{"compound": "RbTlIBr", "space_group": "P4/mmm", "method": "r²SCAN+rVV10", "modulus of the bromine nuclear quadrupole coupling e²Qq/h [MHz]": 47.3, "highest ν_NQR(Br) [MHz]": 23.7}
{"compound": "orthorhombic BaMg2MnTe4", "space_group": "Cmcm", "method": "HSE", "computed band gap [eV]": 1.79}
{"compound": "tetragonal LaMgCo2Ge2", "space_group": "P4mm", "method": "r²SCAN", "L* (CIELAB colour)": 73, "CIELAB red-green coordinate a*": 2, "colour coordinate b*": 3, "colour coordinate C* (CIELAB)": 3}
{"compound": "Fe2Rh6B", "space_group": "Fm-3m", "method": "r²SCAN", "enthalpy of formation [eV/atom]": -0.18}